At the PET-OMAD-S (machine-learned potential) level, Cd5Mg (P-62m, hexagonal) (remark: doubtful: it relaxed to a cell whose proportions differ from the given one's by over 8%) shows an E_f of -0.05 eV per atom.
At the r²SCAN level, ordered Sn0.5Si0.5O2 (I4_1md, tetragonal) (remark: doubtful: it includes the strain energy of another functional's geometry) shows an E_f of -2.30 eV per atom.
At the optB88-vdW level, Zr2HfN3 (I4/mmm, tetragonal) (remark: doubtful: it includes the strain energy of another functional's geometry) shows an E_f of -2.00 eV per atom.
In the lab, KO3Cl (P21/m) shows a formation enthalpy of -402 kJ/mol, or -0.833 eV/atom. According to PBE+D3, KO3Cl phase II has an E_f of -0.93 eV per atom.